orthorhombic TlAgTeO3 in Iba2, No. 45 was studied in DFT (r2SCAN), where its refractive index for light polarized along the a axis equals 2.305, its index of refraction for b-polarized light equals 2.322 and its n (E ∥ c) equals 2.352. Within HSE06+SOC, mobile electrons in triclinic LiTaO3 in P-1, No. 2 is found to have a peak relaxation-time-normalized power factor at 300 K of 21 ×10¹⁰ W/(m K² s), a peak relaxation-time-normalized power factor at 600 K of 25 ×10¹⁰ W/(m K² s) and a peak relaxation-time-normalized power factor at 900 K of 24 ×10¹⁰ W/(m K² s). tetragonal TaB2 in I41/amd, No. 141 was studied in DFT (r2SCAN), where its 298 K rms displacement ⟨u_c²⟩^(1/2) of tantalum atoms equals 0.045 Å, its rms vibrational amplitude of tantalum in a direction perpendicular to c at 298 K equals 0.049 Å, its 298 K rms displacement ⟨u_c²⟩^(1/2) of boron atoms equals 0.056 Å and its rms vibrational amplitude of boron in a direction perpendicular to c at 298 K equals 0.061 Å. SrHfO3 in Pnma was studied in DFT (r2SCAN) (remark: without LO-TO splitting), where its top zone-centre optical mode equals 814 1/cm. orthorhombic AlNbO4 in Pnc2, No. 30 was studied in DFT (r2SCAN), where its band center of the strongest IR absorption equals 479 1/cm, its IR intensity of the most intense mode equals 1359 km/mol, its total IR intensity equals 7816 km/mol and its ω_LO,max equals 912 1/cm. Within r2SCAN+SOC, holes in M-type LuTaO4 in C2/c, No. 15 is found to have a thermopower at 900 K for a doping level of 1e+18 cm⁻³ of 828 μV K⁻¹, a thermopower at 900 K for a doping level of 1e+19 cm⁻³ of 629 μV K⁻¹, a thermopower at 900 K for a doping level of 1e+20 cm⁻³ of 432 μV K⁻¹ and a thermopower at 900 K for a doping level of 1e+21 cm⁻³ of 241 μV K⁻¹. YBiO3 in R3c was studied in DFT (r2SCAN), where its energy above the ground-state hull equals 65 meV/atom, its cohesive energy equals 5.52 eV per atom, its ρ equals 7.23 g cm⁻³ and its formation energy with SOC equals -2.444 eV per atom. Within DFT (r2SCAN), trigonal Sr3Al2TiO9 in P-3m1, No. 164 is found to have an average phonon frequency of the Sr atoms of 133 1/cm, an average phonon frequency of the Al atoms of 366 1/cm, an average phonon frequency of the Ti atoms of 232 1/cm and an average phonon frequency of the O atoms of 392 1/cm.